With r²SCAN+rVV10, we obtain for Sc2S5 (space group C2) a formation enthalpy of -1.39 eV/atom. Calculations on orthorhombic Fr6Te2S (space group Pnma) with r²SCAN+rVV10 yield a formation enthalpy of -1.17 eV/atom. With r²SCAN+U, we obtain for orthorhombic CoRuO2(BO3) (space group P212121) a net magnetic moment μ of 0.00 μB/atom. With r2SCAN, we obtain for monoclinic FeRuO4 (space group P21/c) a maximum atomic magnetic moment μ_max of 3.61 Bohr magnetons, a saturation magnetization of 0.00 T and an energy change from FM to the most stable non-FM ordering of -36.3 meV per magnetic atom. Calculations on tetragonal NbRuIn2Sn3 (space group P42/mcm) with r2SCAN (remark: the magnetic order is undecided) yield a maximum atomic magnetic moment μ_max of 0.18 Bohr magnetons, a saturation magnetization of 0.03 T, a Fermi-level spin polarization magnitude of 3 % and an energy change from FM to the most stable non-FM ordering of 1 meV per magnetic atom. Calculations on Co3Ni4B3 (space group P63mc) (double counting: fixed, bands: r2scan, kelvin: 600) with r²SCAN+DMFT at 600 K with a fixed double counting, paramagnetic yield a DMFT gap in the paramagnetic phase of 0.0 eV, a largest long-lived local moment along one axis in paramagnetic DMFT of 0.44 Bohr magnetons and a max. local √⟨m_z²⟩ (DMFT) of 1.47 Bohr magnetons. With r2SCAN, we obtain for trigonal AlGeO3 (space group P-31m) a formation enthalpy of -2.46 eV/atom. With r2SCAN, we obtain for the (0 1 1) face of orthorhombic Cs4(CN)Br3 (space group Aem2) an E_surf of 0.16 J m-2. Calculations on hexagonal CrRhP (space group P-62m) with r2SCAN yield a maximum atomic magnetic moment μ_max of 3.16 Bohr magnetons, a saturation magnetization of 0.00 T, a Fermi-level spin polarization magnitude of 0.00 % and an energy change from FM to the most stable non-FM ordering of -70 meV per magnetic atom. With r2SCAN, we obtain for the (1 0 1) face of monoclinic SnGeS2 (space group P21) an E_surf of 0.28 J m-2. Calculations on WMoO5 (space group P-1) with r²SCAN+rVV10 (remark: the magnetic order is undecided) yield a net magnetic moment μ of 0.00 μB/atom. Calculations on hexagonal MnCrVS3 (space group P6322) with r²SCAN+rVV10 yield a shear modulus μ of 44 GPa and a tensile modulus of 115 GPa. With r2SCAN, we obtain for cubic TiMnRu2 (space group Fm-3m) a maximum atomic magnetic moment μ_max of 3.56 Bohr magnetons, a saturation magnetization of 0.00 T, a Fermi-level spin polarization magnitude of 0.00 % and an energy change from FM to the most stable non-FM ordering of -43 meV per magnetic atom. With r²SCAN+U, we obtain for tetragonal Mn2SnO6 (space group P42/mnm) a mean atomic volume of 10.2 A^3/atom. Calculations on monoclinic BaSbTe3 (space group P21/m) with r2SCAN yield a net magnetic moment μ of 0.00 μB/atom. With r²SCAN+U, we obtain for Ti2Si2O7 (space group P-1) a bulk elastic modulus of 171 GPa. With r2SCAN, we obtain for Ga2V3S6 (space group P-3m1) a bulk elastic modulus of 34 GPa. Calculations on triclinic BiTiO3 (space group P-1) with r²SCAN+U+rVV10 yield a mean atomic volume of 14.0 A^3/atom. With r2SCAN, we obtain for hexagonal ErMnRu2B4 (space group P-6m2) (remark: 4f moments left out) a maximum atomic magnetic moment μ_max of 4.22 Bohr magnetons, a saturation magnetization of 0.00 T, a Fermi-level spin polarization magnitude of 0.00 % and an energy change from FM to the most stable non-FM ordering of -17 meV per magnetic atom. Calculations on monoclinic BaInAlSi (space group Cm) with r2SCAN yield a formation enthalpy of -0.43 eV/atom. With PBEsol, we obtain for tetragonal Ti5Co2ZnC5 (space group P4/mmm) a mean atomic volume of 10.4 A^3/atom. With r²SCAN+U, we obtain for orthorhombic LiMgZnCoMn2O8 (space group Cmc21) a mean atomic volume of 9.6 A^3/atom. With r²SCAN+rVV10, we obtain for Hg4Po3Te (space group Pm) a calculated density of 9.68 g/cm³, a decomposition energy (negative if stable) of 76 meV atom⁻¹, a cohesive energy per atom of 1.60 eV/atom and a DOS at EF of 0.06 per eV per atom. With HSE06, with r²SCAN's spin-orbit correction, we obtain for orthorhombic Zn2InPTe2 (space group Imm2) (light: sun, lifetime: 1, gap: HSE06, bands: semilocal) a computed energy gap of the cell's light-absorbing material of 1.62 eV. With r2SCAN, we obtain for monoclinic Zn3Fe2SiS8 (space group Pc) a calculated density of 3.42 g/cm³, a decomposition energy (negative if stable) of 42 meV atom⁻¹ and a cohesive energy per atom of 3.74 eV/atom. Calculations on GaTa3N6 (space group P-1) with r2SCAN yield a calculated density of 8.18 g/cm³ and a cohesive energy per atom of 6.54 eV/atom. With r2SCAN, we obtain for ThScAu2InSn (space group I-4) a net magnetic moment μ of 0.00 μB/atom. Calculations on monoclinic Fe10O13(OH)4·4H2O (space group C2) with r²SCAN+U yield a computed band gap of 2.35 eV. Calculations on orthorhombic FrNdMgPo3 (space group Cmcm) with r²SCAN+rVV10 yield a bulk elastic modulus of 19 GPa. With r2SCAN, we obtain for triclinic Ti2GeO2 (space group P1) a calculated density of 5.47 g/cm³, a decomposition energy (negative if stable) of 97 meV atom⁻¹, a cohesive energy per atom of 5.98 eV/atom and a DOS at EF of 0.31 per eV per atom. With HSE06, we obtain for triclinic Ra4BaThMo2O12 (space group P-1) a calculated density of 8.18 g/cm³ and a decomposition energy (negative if stable) of 18 meV atom⁻¹. Calculations on rhombohedral neodymium cobaltite (NdCoO3) (space group R-3c) (non-spin-polarized) with r²SCAN+U yield a calculated density of 7.79 g/cm³. In experiments on NdCoO3 (perovskite, Pnma), the density is 7.738 g/cm³ (from unit-cell volume).